First-principles data

Calculations on an H atom (neighbours Ga at 1.65 Å (which has 4 O), Zn at 1.75 Å (3 O); nearest O at 2.80 and 2.82 Å) at an O vacancy holding one H (charge 0; as H on metal; the missing O was bonded to 1 In, 1 Ga and 1 Zn; nearest metals Ga at 1.7 Å, Zn at 1.9 Å, Zn at 2.9 Å, In at 3.1 Å and In at 3.6 Å) in reduced-density amorphous InGaZnO4 (ρ = 5.24 g cm⁻³) with LAK on r²SCAN geometries (remark: a learned potential made the glass; it may ionize in a larger cell) yield an integrated s spin density within the atom's PAW sphere of 0.002 electrons.